Simulation summary

Compound  Symmetry  System  Theory  Remark  Result
Pt2Ga  Pmma  relaxed using the r2SCAN functional, b the shortest axis and a the longest  HSE06 + Boltzmann transport with a constant mean free path  the same calculation in r2SCAN missed its lab check  apparent carrier conc. n_Hall at 295 K (from magnitude of avg. RH) 0.698 ×10²² cm⁻³; μH/λ at 295 K (mean free path λ in nm) 1.57 cm²/(V s)
bare C54-TiSi2(001)  -  surface Si atom (bonded to Si and 3 Ti, and to O and N of the adsorbate; 0.1 Å below the adsorbate-free surface's top heavy atom) beside reacted NO (split into N (on Si and Ti) and O (on Si and Ti)), coverage 0.64 per nm²  PBEsol ΔSCF on r2SCAN+rVV10 geometries  its lab check passed, but had no case like this; the thin slab distorts; the surface is metastable, as it has a lower form; other products may be lower  Si 2p3/2 core-level binding energy (CLBE, Fermi-level reference, aligned to one measured peak) 100.37 eV; Si 2p3/2 relative binding energy (substrate line set to zero) 1.22 eV
As-substituted IrSi(011) (Si-terminated, one Si → As, site depth 1.5 Å)  -  axes chosen so that b < a < c  rev-vdW-DF2  this method missed its lab check on pure metals  substitutional impurity formation energy (μ_As set by gaseous AsH3 minus 3/2 H2, μ_Si by bulk solid Si) 0.09 eV
alpha-quartz silicon(IV) oxide  -  F(O)-P(Si) pair, charge -1, spin 1/2, about C1 symmetry, nucleus: Si with 4 O at 1.59 to 1.63 Å, 4.38 Å from the atom with the most spin  HSE06  this charge is never the stable one  spin-up minus spin-down electron count in the atom's Voronoi cell 0.007 electrons; s-orbital spin population in the atom's PAW sphere 0.004 electrons; site-projected net spin of p character (PAW sphere) 0.004 electrons
gas-phase dissociative electron attachment e⁻ + SiMe3(acac) → SiMe3 + acac⁻  -  acac: acetylacetonato  ωB97M-V//ωB97X-D3(BJ)  not checked against measurements  thermochemical threshold at 0 K 1.57 eV
Y–O bond-breaking reaction between OH⁻ and Y(OH)2(H2O)-OSi(OH)3 (yttrium silicate in the cluster approximation) under aqueous conditions  -  3 extra explicit H2O, [etchant] = 1 M, hydrolysis pathway  B3LYP-D4/C-PCM  this method missed its lab check; the metal has fewer neighbors than in many solids, so may react far more easily than its film; the metal may hold too few waters; ωB97M-V's barriers on metals are below measured ones; forms with a further bridge, which can be much lower, were left out  Gibbs energy change at 25 °C on going from the structure at the foot of the ωB97M-V barrier to the one at its top 25.3 kJ mol⁻¹
clean W(110)  -  isopropoxodimethylaluminium adsorbed on a full inhibitor layer of aniline (bound by aniline → C6H6N* + ½ H2; 2.0 per nm²), less one molecule per cell,, 1.48 nm² supercell  rev-vdW-DF2//r2SCAN+rVV10  not checked against measurements  energy change on adsorption of the intact molecule (negative if bound) -2.30 eV
H-covered Si(100)-p(2×1) with all dimers doubly occupied (one H per dimer Si)  -  C atom (in C4F5; bonded to 2 F and C; 2.6 Å above the adsorbate-free surface's top heavy atom) of reacted hexafluorobutadiene (split into C4F5 (on Si) and F (on Si)), adsorbed at an areal density of 0.85/nm²  r2SCAN on r2SCAN+rVV10 geometries  other products may be lower; less sure, as electrons probably drifted into a level that the hole pulls down  QTAIM charge of C in the presence of the core hole, including the hole's charge 0.26 e; increase in the adsorbate's Bader electron population with the core hole (an overestimate of the charge transfer) 0.31
Ru  P63/mmc  under a constant hydrostatic tension of 2 GPa, in tension along [0001], other stresses relaxed, stress and strain counted from the hydrostatic state  r2SCAN  -  strain perpendicular to both the pulling direction and [2-1-10] at 1% axial extension -0.2 %; strain perpendicular to both the pulling direction and [2-1-10] at 2.5% axial extension -0.5 %; strain perpendicular to both the pulling direction and [2-1-10] at 5% axial extension -1.0 %
reaction tmm* → CH2C(CH)CH2* + H* on Ru/Si-terminated CsCl-type RuSi(110)  -  tmm: trimethylenemethane  optB88-vdW//rev-vdW-DF2  the same calculation in rev-vdW-DF2 missed its lab check  forward barrier Ea,fwd, referenced to the adsorbed reactant 1.22 eV
solid Co(C8H12)(C7H7O) (C8H12 has SMILES CC1=C(C)C(C)=C1C, C7H7O has SMILES CC([O-])=C1C=CC=C1)  -  molecular crystal, space group P-1, 2 formula units per primitive cell  rev-vdW-DF2  -  average Co-C bond distance 2.018 angstrom; closest intermolecular C···H contact 2.62 angstrom; closest intermolecular O···H contact 2.35 angstrom; closest intermolecular H···H contact 2.29 angstrom
bare Ir(111)  -  surface Ir atom (bonded to 9 Ir, and to N of the adsorbate; level with the adsorbate-free surface's top heavy atom; one of 3 alike) beside the adsorbed product of the step N2H4 → NHNH2* + H* (N2H4 dissociates at a bond to H), coverage 0.98 per nm²  r2SCAN ΔSCF on r2SCAN+rVV10 geometries  the product may have lower forms  Ir 4f7/2 core-level binding energy (CLBE, Fermi-level reference, aligned to one measured peak) 60.66 eV; Ir 4f7/2 relative binding energy (substrate line set to zero) -0.15 eV; initial-state part of BE(Ir 4f7/2) − BE(substrate Ir 4f7/2) -0.24 eV; core-hole screening contribution to the Ir 4f7/2 BE shift relative to the substrate signal 0.09 eV
tetragonal (P42/nmc) phase of Hf0.5Zr0.5O2 doped with La on 12.5% of cation sites, with 3.12% of the O sites vacant for charge compensation  -  0% biaxial strain relative to the polar phase's (001) plane, lowest-energy orientation for this phase, one Hf14Zr14La4O62 SQS cell  r2SCAN  not checked against measurements; the tetragonal cell is distorted, and is tetragonal only on average  min(apc, bpc, cpc) 5.125 angstrom; pseudocubic lattice parameter bpc, with apc ≤ bpc ≤ cpc 5.167 angstrom; length of the longest pseudocubic cell edge 5.308 angstrom
dissociation of an isolated In(O)H molecule into InO and H⁻ upon capture of a free electron  -  -  ωB97M-V//ωB97X-D3(BJ)  not checked against measurements  thermochemical threshold at 0 K 1.60 eV
fluorosilicate glass (SiOF) with 7% F (modelled as Si36F8O68)  -  reaction Si-F + HBr → Si-Br + HF of one molecule with one Si-F bond, lowest found in a search over such bonds  rev-vdW-DF2 on r2SCAN+rVV10 geometries  barely checked against measurements; the glass is a bond-switching model; probably about 0.2 eV too low, to judge by coupled cluster on molecules  energy of the transition state with respect to the separated reactants (free molecule and glass) 1.30 eV
θ-aluminum(III) oxide  -  V(Al), charge 0, spin 3/2, on the Al site with 4 O at a mean 1.77 Å, about C2 symmetry, nucleus: Al with 6 O at 1.82 to 1.95 Å, part of the defect, 3.58 Å from the atom with the most spin  DD-PBE0 on HSE06 geometries  the ground state is unsure  ²⁷Al nuclear quadrupole coupling constant (NQCC) 6.24 MHz; spin-up minus spin-down electron count in the atom's Voronoi cell -0.011 electrons
rutile TiO2  P42/mnm  Ga on Ti's site, charge 0, spin 1/2, about C1 symmetry, nucleus: O with 3 Ti at 1.93 to 2.02 Å, 2.75 Å from the atom with the most spin, mean of 2 alike  PBEsol on HSE06 geometries  -  a_iso(¹⁷O) -3.69 MHz; ¹⁷O axial hyperfine parameter b with A∥ = a + 2b -6.21 MHz; oxygen-17 quadrupole coupling constant (QCC) 0.93 MHz; spin-up minus spin-down electron count in the atom's Voronoi cell 0.039 electrons
N on O's site in amorphous InGaZnO4 (cooled at 3 K/ps)  -  at an O site originally bonded to Ga at 1.89 Å, Ga at 1.89 Å, Ga at 1.92 Å  HSE06 (relaxed in HSE06)  a learned potential made the glass; not checked against measurements, and a related check on crystals missed; one site in one model; includes a lasting rearrangement of the glass  donor level (+/0) below Ec 0.51 eV; acceptor level (0/-) below Ec 1.14 eV; transition level (+/-) above Ev 1.76 eV; donor level (+/0) above Ev 2.08 eV; acceptor level (0/-) above Ev 1.44 eV
wurtzite Al0.75Sc0.25N containing 2.08 at.% gadolinium relative to total cations  -  zero external stress, single Al35Sc12GdN48 SQS cell, concerted ferroelectric switching via layered hexagonal geometry  r2SCAN+rVV10  -  Psp (half the switching charge along c) 116.3 μC/cm2; mean anion travel with respect to the cation sublattice 1.101 angstrom; average dynamical charge per anion along the switching path -3.00 e
hydroxylated monoclinic ZrO2(-111), with 4.5 bridging OH per nm²  -  reaction Ru(dmbd)(CO)3 → Ru(dmbd)(CO)2* + CO (Ru(dmbd)(CO)3 = tricarbonyl(2,3-dimethylbutadiene)ruthenium), 1.33 nm² cell  ωB97M-V//r2SCAN+rVV10  r2SCAN+rVV10 missed its lab check on barriers  barrier height measured from the adsorbed state 1.47 eV; TS energy relative to separated reactants 0.45 eV
wurtzite ZnO containing 8.33 at.% calcium relative to total cations  -  (0001)-oriented film at -1% biaxial strain, single Zn44Ca4O48 special quasirandom structure, monodomain  r2SCAN+rVV10  this method missed its lab check  effective piezoelectric coefficient d33,f of a clamped film along the film normal 6.42 pm/V
clean Mo(110)  -  reaction [C6H5N]H* + TaCl5 → [C6H5N]TaCl4* + HCl at a full inhibitor layer of aniline (bound by aniline → C6H6N* + ½ H2; 2.6 per nm²), supercell area 1.54 nm², p_gas = 10 Pa  transition-state theory on optB88-vdW//r2SCAN+rVV10  not checked against measurements; with estimated vibrations  log10 of the net rate per site in s⁻¹ at 250 °C, for this reaction in the absence of competing ones -1.8; log10 of the net rate per site in s⁻¹ at 400 °C, for this reaction in the absence of competing ones -1.5; log10 of the net rate per site in s⁻¹ at 550 °C, for this reaction in the absence of competing ones -1.3
polar orthorhombic HfO2 (space group 29) with cation-site Sr at 3.12% and compensating O vacancies on 1.56% of the O sublattice  -  (001) film, 0% biaxial strain, Hf31SrO63 SQS cell, homogeneous polarization switching via the tetragonal phase  r2SCAN+rVV10  the tetragonal structure is distorted  mean anion travel with respect to the cation sublattice 0.534 angstrom; average dynamical charge per anion along the switching path -1.95 e
wurtzite GaN with Y on 16.7% of the cation sites  -  (0001) film at -2% biaxial strain, one quasi-random Ga40Y8N48 cell, single domain  PBEsol  not checked against measurements  elastic stiffness coefficient c11 (Voigt notation) 292 GPa; elastic stiffness coefficient c12 (Voigt notation) 145 GPa; elastic stiffness coefficient c13 (Voigt notation) 118 GPa; elastic stiffness coefficient c33 (Voigt notation) 304 GPa; elastic stiffness coefficient c44 (Voigt notation) 64 GPa
aqueous cleavage of the B-O bond of [B(OH)F2-OSiH3]⁻ (a cluster model of borosilicate glass) by H3PO4  -  reactants plus 3 explicit H2O, etchant conc. 1 M, dissociative mechanism  r2SCAN-D4/SMD//B3LYP-D4  this method missed its lab check  free energy of the pre-reaction complex with respect to the isolated reactants at 25 °C -2.8 kJ mol⁻¹; Gibbs energy of the first transition state relative to the separated reactants (B-O breaks and H transfer, 25 °C) 46.6 kJ/mol; intermediate-state free energy ΔG measured from the separate reactants at 25 °C (bond ruptured, nothing bound in its place) 42.1 kJ mol⁻¹; G_rel of the product complex (25 °C, reference: infinitely separated reactants) -2.4 kJ mol⁻¹
perovskite SrTiO3 with 1 Zn for Ti and 2 La for Sr in 4 formula units  -  lowest arrangement found, stress-free, space group P1, pseudocubic axes a ≤ b ≤ c  LDA  the same calculation in r2SCAN+rVV10 missed its lab check; the cell is polar, so this may be a frozen ferroelectric's response; omits the quantum motion that keeps real SrTiO3 non-polar  frequency of the soft mode polarized along a 107 cm^-1; soft-mode frequency (E ∥ b) 143 cm^-1; frequency of the c-polarised soft phonon 146 cm^-1; soft-mode share of the a-axis lattice permittivity 0.38; fraction of the b-axis ionic permittivity due to the soft mode 0.25; soft-mode fraction of the ionic dielectric constant along c 0.35
amorphous In-Ga-Zn oxide (In:Ga:Zn = 4:2:3)  -  O atom (neighbours Zn at 1.94 Å (which has 5 O), In at 2.08 Å (6 O), In at 2.13 Å (4 O); 2.72 Å from the defect) at an O vacancy holding one H (charge -1; as H on metal; the missing O was bonded to 2 In and 2 Zn; nearest metals In at 2.1 Å, Zn at 2.2 Å, Zn at 2.3 Å, In at 2.4 Å and In at 2.8 Å)  r2SCAN ΔSCF  not checked against measurements; a learned potential made the glass; it may ionize in a larger cell; metals trap two of the electrons, and in HSE06 such forms are almost never as stable as charge +1; without the cell's charged background, about 0.2 eV higher per unit of positive charge  O 1s core-level binding energy shift relative to the O average in the defect-free film -1.16 eV
clean Cu(111)  -  ordered monolayer of the thiol C8H18S (R-SH → RS* + ½ H2, R = octyl), molecular coverage 5.21 nm⁻², 2 per periodic cell  BEEF-vdW on rev-vdW-DF2 geometries  this kind of calculation missed its lab check; without the metal adatoms that real thiolates bind; such changes were mostly too negative  work function shift ΔΦ on coating -1.22 eV
gaseous PdO  -  name: palladium monoxide  ωB97X-D3(BJ)  -  Hirshfeld atomic charge of Pd 0.41 e; Hirshfeld atomic charge of O -0.41 e; Hirshfeld spin population ρ_spin(Pd) 0.92; Hirshfeld spin population ρ_spin(O) 1.08
otherwise clean Si(001)-2×1 with one P atom at the nearest like top-layer site not bonded to the site  -  reaction SiH2Cl* → SiHCl* + H* (decomposition of an adsorbed fragment; the group's H moves to a surface Si atom that is three or more bonds from its site, and its Si atom bonds to a surface Si atom that is two bonds from its site) at the two atoms of one dimer (Si-SiH2Cl and Si-Cl), 2.36 nm² surface cell  HSE06-D3(BJ)//r2SCAN+rVV10  r2SCAN+rVV10 missed its lab check on barriers; a bare dimer is flat rather than buckled in some state; a lower path may exist; its electronic state is in doubt  forward activation energy 1.03 eV; energy barrier of the reverse step 1.62 eV
GaN:O (P63mc, [O] = 2.7×10²¹ cm⁻³, 6.25% of N sites)  -  periodically doped with neutral impurities, r2SCAN cell parameters from before doping, excluding SOC  r2SCAN  the same calculation in HSE06 missed its lab check  m*e,opt 0.611 m0; unscreened Drude plasma energy 2.49 eV
the gas-phase reaction BMe2(NHiPr) → BHMe2 + HN=CMe2  -  -  PBE0-D3(BJ)  not checked against measurements; the saddle lies below the separated products  ΔH‡ (298 K), one step 214.2 kJ mol⁻¹; molar entropy of activation for one step at 298 K and 1 bar -9 J/(mol K)